Calculations on a Cr(Mn) center in Sr2MnS2F2 (space group P-4m2) (on 1 of 4 sublattice sites) with r2SCAN yield a cell parameter a of 3.942 Å, a cell length c of 8.780 Å, an average bond length at the dopant site (4 nearest neighbors) of 2.405 Å and a per-atom volume change ΔV/V0 of -0.293 %.
Calculations on a (110)-oriented Pd3InSn2 surface (space group Cmcm) (t_film = 12.2 Å) with HSE06 yield a density of states N(E) averaged over approximately EF ± 0.2 eV of 0.394 states/eV per atom.
With LDA, we obtain for Zr6GeBi2 (space group P-62m) (remark: doubtful: it includes the strain energy of another functional's geometry) a formation energy from the elements of -0.6 eV per atom.
Calculations on BaFe2C2 (space group I4/mmm) with HSE06 yield a density of states N(E) averaged over approximately EF ± 0.4 eV of 0.248 states/eV per atom.
Calculations on CuCoS2 (space group P21/m) with PBEsol (remark: doubtful) yield a mean clamped-ion dielectric constant of 20.53 and a n_avg (long-wavelength limit, mean over directions) of 4.530.
Calculations on the (100) surface of Ge5Si3C2 (space group Imm2) (3.6 Å film) with HSE06 yield a work function Φ of 4.5 eV.
With r²SCAN+SOC, we obtain for a neutral Ru-on-Pt antisite in RuPt2 (space group I4/mmm) (27-atom cell) a density of states N(E) averaged over approximately EF ± 0.4 eV of 1.190 states/eV per atom.
Calculations on Au8InSn2 (space group C2/m) with HSE06 yield a computed band gap of 0.0 eV.
With r2SCAN, we obtain for TaWCo4 (space group P63mc) a formation energy from the elements of 0.1 eV per atom.
Calculations on a Ge(Sb) center (site 5 of 5) in Ga7As2Sb5 (space group Cm) (on 1 of 15 sublattice sites) with PBEsol yield a computed HOMO-LUMO gap of 0.000 eV.
With HSE06, we obtain for an atomically thin sheet of CoC4N2H4Cl2 (space group Cmmm) (3L) a valence band maximum below the vacuum level of 6.5 eV.
Calculations on a (110)-oriented ordered W1.5Mo0.5Cr surface (space group P4/mmm) (t_film = 8.6 Å) with HSE12+SOC yield a computed band gap of 0.0 eV.